Computed values

[DFT (PBEsol)] BN (space group F-43m, no. 216), F_i, lowest-energy structure on the migration pathway (remark: depends on the cell's size; not checked against measurements): relaxation volume ΔV_rel of the -1 charge state, Fermi energy at the valence band edge = 11.7 Å^3, relaxation volume (charge state -1, electron reservoir at the CBM) = 11.3 Å^3
[r2SCAN ΔSCF on r2SCAN+rVV10 geometries] chlorinated rutile TiO2(110), with 2.6 terminal Cl and 2.6 bridging Cl per nm², surface Ti atom (bonded to 4 O and 2 Cl; 2.6 Å below the surface's top heavy atom) (remark: its lab check passed, but had no case like this; the substrate's Ti line converged slowly; less sure for a transition metal in a compound): initial-state component of the Ti 2p3/2 binding energy shift with respect to the substrate line = -0.18 eV
[ωB97M-V//ωB97X-D3(BJ)] dissociative ionization of gas-phase TeF2 by electron impact to give TeF⁺ + F + 2e⁻ (remark: not checked against measurements): thermochemical threshold E_th(0 K) = 12.80 eV
[r2SCAN + one-dimensional multiphonon theory with HSE06 coupling] InGaZnO4 (space group P2/m, no. 10), N_O–Va_O, cation-ordered cell, pair of O sites: 2 Ga + 2 Zn neighbours, average bond length 1.99 Å, and 2 Ga + 2 Zn neighbours, average bond length 1.99 Å, M = 1 μB at charge +2, M = 0 μB at charge +1, metastable structure in charge state +2 (remark: the pair isn't bound at some charges; one charge would lose its carrier to a band; other routes probably dominate; depends on where the coupling is taken; such values missed their lab check badly, and real capture can be far faster): direct multiphonon-emission cross section for conduction-band electron capture at 300 K, q = +2 = 4.4e-22 cm²
[LC-ωPBE-D3(BJ)/SMD//B3LYP-D4 with no outer waters] aqueous conversion of [NiF3(H2O)3] (octahedral, doublet) to [NiF3(H2O)3] (octahedral, quartet) (remark: not checked against measurements): standard Gibbs energy difference (products − reactants) at 25 °C = 30.7 kJ/mol
[CCSD(T)//ωB97X-D3(BJ)] gas-phase dissociative electron attachment e⁻ + CH3CF=CH2 → CH2=CF + CH3⁻, parent molecule: 2-fluoropropene (remark: not checked against measurements): thermochemical threshold E_th(0 K) = 4.46 eV
[transition-state theory on r2SCAN+rVV10] densified non-crystalline SiO2, reaction Si-O + H2O → Si-OH + H-O of one molecule with one Si-O bond, attack on Si bonded to 4 O, cleaving one 1.64 Å bond to O that bridges 2 Si at 123°, site chosen for low product energy (remark: not checked against measurements; the glass is a bond-switching model; no tunnelling or back reaction): decadic logarithm of the kinetic prefactor in s⁻¹ with the zero-point vibrational term at 25 °C = 15.0, log10 of the first-order rate constant in s⁻¹ at 400 °C for a molecule adjacent to the bond = 7.1, log10 per-bond rate (s⁻¹, equilibrated with 1 bar of gas, 400 °C) = -1.7, decadic logarithm of the kinetic prefactor in s⁻¹ with the zero-point vibrational term at 400 °C = 14.0, log10 of the first-order rate constant in s⁻¹ at 900 °C for a molecule adjacent to the bond = 9.7, log10 per-bond rate (s⁻¹, equilibrated with 1 bar of gas, 900 °C) = 1.1
[optB88-vdW//rev-vdW-DF2] CH2C(O)CHC(CH2)O/Ru(0001) (remark: the same calculation in rev-vdW-DF2 missed its lab check): formation energy w.r.t. CH4(g) + H2O(g) + H2(g) = 3.62 eV
[B2GP-PLYP-D3(BJ)//ωB97X-D3(BJ)] dissociative electron attachment to gas-phase TaCl2Br3 yielding Br⁻ and TaCl2Br2 (remark: not checked against measurements): thermochemical threshold E_th(0 K) = -0.16 eV
[B2GP-PLYP-D3(BJ)//ωB97X-D3(BJ)] gas-phase dissociation Ta(NtBu)(NEt2)3 → Ta(NtBu)(NEt2)2 + NEt2 (remark: not checked against measurements): BDE(0 K) = 4.14 eV
[r2SCAN meta-GGA] monoclinic HfO2, S_O, charge +2, on the O site with 3 Hf at 2.04 to 2.14 Å, atom: Hf with 6 O at 2.02 to 2.27 Å and 1 S at 2.49 Å, 2.3 Å from the defect: QTAIM atomic charge of Hf in the ground state = 2.55 e, change in Hf Bader charge relative to the perfect crystal = -0.10 e
[r2SCAN with spin–orbit coupling + Boltzmann transport] Ti2SnC MAX phase (remark: the same calculation in r2SCAN missed its lab check): a-axis phonon-limited resistivity at 673 K = 29.1 micro-ohm cm, ρ_c(673 K), phonon-limited = 77.4 micro-ohm cm, phonon-limited electrical resistivity at 673 K, averaged over directions = 36.8 micro-ohm cm
[DFT (PBEsol)] interstitial O in a stack of amorphous HfO2 between W(110) electrodes with 6.2 more O per nm², 1.4 Å from the electrode's outer plane at interface 2, 8.8×10¹³ per cm² (remark: one site in one model; only its sign was checked against measurements): ΔΦ_B,n (> 0 when the effective work function increases) = 0.00 eV
[r2SCAN meta-GGA] monoclinic ZrO2, F_O–Ge_Zr, q = -1, 3-fold coordinated O site, host O–Zr bond lengths 2.05–2.16 Å (remark: such values missed their lab check): O 1s binding energy shift relative to defect-free bulk in the initial-state approximation (single atom 2.2 Å from the defect centre) = -0.13 eV, O 1s binding energy shift relative to defect-free bulk in the initial-state approximation (single atom 2.3 Å from the defect centre) = -0.02 eV, O 1s binding energy shift relative to defect-free bulk in the initial-state approximation (single atom 2.5 Å from the defect centre) = -0.62 eV, O 1s binding energy shift relative to defect-free bulk in the initial-state approximation (single atom 2.9 Å from the defect centre) = -0.65 eV, O 1s binding energy shift relative to defect-free bulk in the initial-state approximation (single atom 3.0 Å from the defect centre) = -0.52 eV, oxygen 1s initial-state core-level shift (CLS) in binding energy with respect to the pristine crystal, for the one atom with the lower value among 2 inequivalent types 3.2 Å from the center of the defect = -0.12 eV
[harmonic transition-state theory on RPBE//rev-vdW-DF2] surface reaction BO(ads) → B(ads) + O(ads) on Si-terminated NbSi2(10-12): log10 of the forward rate constant in s⁻¹ at 200 °C = 6.0, log10 of the forward rate constant in s⁻¹ at 300 °C = 7.2, log10 of the forward rate constant in s⁻¹ at 400 °C = 8.0
[ωB97M-V/SMD//B3LYP-D4] oxidative attack of HO2⁻ on the Si–Si bond of the SiH(SiH3)F–SiH3 cluster model of Si in water, stepwise oxidative pathway, 1 M etchant, 3 added explicit waters (remark: this method missed its lab check): Gibbs energy of the fourth transition state relative to the separated reactants (Si-O forms, Si-Si breaks, O-O breaks and H transfer, 25 °C) = -3.9 kJ/mol, ΔG of the product complex vs. separated reactants (25 °C) = -554.9 kJ/mol